Simulation summary

According to harmonic transition-state theory on optB88-vdW//rev-vdW-DF2, *MoCl5 → *MoCl4 + *Cl on CO*-precovered Mo(110), 5.3 CO* nm⁻² (1.12 nm² of surface per periodic cell) (remark: the same calculation in rev-vdW-DF2 missed its lab check on clean surfaces' barriers; an adsorbed state may be short-lived; it may split as it lands; may be too fast, as any rise to the separated fragments isn't counted) has a log10 of the forward rate constant in s⁻¹ at 200 °C of 10.4, a log10 of the forward rate constant in s⁻¹ at 300 °C of 10.8 and a log10 of the forward rate constant in s⁻¹ at 400 °C of 11.0.

According to harmonic transition-state theory on RPBE//rev-vdW-DF2, the reaction Ir(EtCp)(chd)* → Ir(cyclo[CH2CHCHCHCHCH])(EtCp)* + H* on Ir(211) (chd: 1,3-cyclohexadiene) (remark: an adsorbate's ring lies on the surface, and has nearly left its metal; DFT didn't follow the whole path) has a log10 of the forward rate constant in s⁻¹ at 200 °C of 11.5, a log10 of the forward rate constant in s⁻¹ at 300 °C of 11.7, a log10 of the forward rate constant in s⁻¹ at 400 °C of 11.8 and a log10 of the reverse rate constant in s⁻¹ at 300 °C, per site at unit coverages of 0.3.

According to harmonic transition-state theory on rev-vdW-DF2, the transfer of C2H5 from Al(C2H5)2(Cp)* to the surface, leaving Al(C2H5)(Cp)* and C2H5*, on Al/Ru-terminated RuAl(110) (remark: this method missed its lab check on barriers; an adsorbate's ring lies on the surface, and has nearly left its metal) has a log10 of the forward rate constant in s⁻¹ at 200 °C of 11.9, a log10 of the forward rate constant in s⁻¹ at 300 °C of 12.1, a log10 of the forward rate constant in s⁻¹ at 400 °C of 12.3 and a log10 of the reverse rate constant in s⁻¹ at 300 °C, per site at unit coverages of 9.1.

At the harmonic transition-state theory on optB88-vdW//rev-vdW-DF2 level, the reaction Ru(dmbd)(CO)3* + O* → Ru(dmbd)(CO)2* + CO2* on Ru(10-15) (dmbd: 2,3-dimethylbutadiene) (remark: the same calculation in rev-vdW-DF2 missed its lab check on barriers; the barrier may be far too high, as the path may not begin at the reactant's lowest pose; only an estimate, as no saddle converged) shows a log10 of the forward rate coefficient in s⁻¹ per surface site at 200 °C, for unit coverages of the reactants of -1.2, a log10 of the forward rate coefficient in s⁻¹ per surface site at 300 °C, for unit coverages of the reactants of 1.4 and a log10 of the forward rate coefficient in s⁻¹ per surface site at 400 °C, for unit coverages of the reactants of 3.2.

At the harmonic transition-state theory on RPBE//rev-vdW-DF2 level, the reaction MeCpH* → (MeCp)* + H* on Rh(100) (MeCpH: 1-methylcyclopentadiene) shows a log10 of the forward rate constant in s⁻¹ at 200 °C of 11.2, a log10 of the forward rate constant in s⁻¹ at 300 °C of 11.5, a log10 of the forward rate constant in s⁻¹ at 400 °C of 11.7, a log10 of the reverse rate constant in s⁻¹ at 300 °C, per site at unit coverages of 4.4 and a log10 of the reaction probability per gas-surface collision at 300 °C of 0.0.

At the harmonic transition-state theory on rev-vdW-DF2 level, CHNH* → CH* + NH* on the (110) face of NiAl, Al/Ni-terminated, with 5.3 Al(CH3) nm⁻² preadsorbed (0.94 nm² of surface per periodic cell) (remark: this method missed its lab check on clean surfaces' barriers) shows a log10 of the forward rate constant in s⁻¹ at 200 °C of 0.2, a log10 of the forward rate constant in s⁻¹ at 300 °C of 2.5 and a log10 of the forward rate constant in s⁻¹ at 400 °C of 4.1.